Simulation summary

Within HSE06, Co3Cs2F12Fe in #166 is found to have a largest magnitude of the magnetisation integrated over one Fe-centred atomic sphere of 4.11 μ_B, a largest magnitude of the magnetisation integrated over one Co-centred atomic sphere of 2.87 μ_B and a largest magnitude of the magnetisation integrated over one F-centred atomic sphere of 0.10 μ_B.

CaNiS3Y in #63 was studied in HSE06, where its largest magnitude of the magnetisation integrated over one Ni-centred atomic sphere equals 0.91 μ_B.

Within HSE06, SrLa7Cu4Sn4O24 in Pm is found to have a largest magnitude of the magnetisation integrated over one Cu-centred atomic sphere of 0.94 μ_B and a largest magnitude of the magnetisation integrated over one O-centred atomic sphere of 0.13 μ_B.

cubic nickel iodine boracite (B7INi3O13) was studied in HSE06, where its largest magnitude of the magnetisation integrated over one Ni-centred atomic sphere equals 1.70 μ_B.

GdCrSO6 in P-31c was studied in HSE06, where its largest magnitude of the magnetisation integrated over one Gd-centred atomic sphere equals 6.88 μ_B and its largest magnitude of the magnetisation integrated over one Cr-centred atomic sphere equals 2.40 μ_B.

CrF6In2K in #58 was studied in HSE06, where its largest magnitude of the magnetisation integrated over one Cr-centred atomic sphere equals 2.44 μ_B.

Within HSE06, ZnNiAs2O7 in P21/c is found to have a largest magnitude of the magnetisation integrated over one Ni-centred atomic sphere of 1.71 μ_B.

Within HSE06, CoCuS4 in #14 is found to have a largest magnitude of the magnetisation integrated over one Co-centred atomic sphere of 0.87 μ_B and a largest magnitude of the magnetisation integrated over one Cu-centred atomic sphere of 0.15 μ_B.